According to r2SCAN with semicore states, a Zn atom (bonded to 4 O at 1.88 to 1.97 Å) in amorphous indium gallium zinc oxide with an atomic ratio of In:Ga:Zn = 1:4:1 (melt-quench model no. 7, without defects) (remark: such values missed their lab check; a learned potential made the glass) has a ⁶⁷Zn quadrupole coupling constant (C_Q) of 14.9 MHz.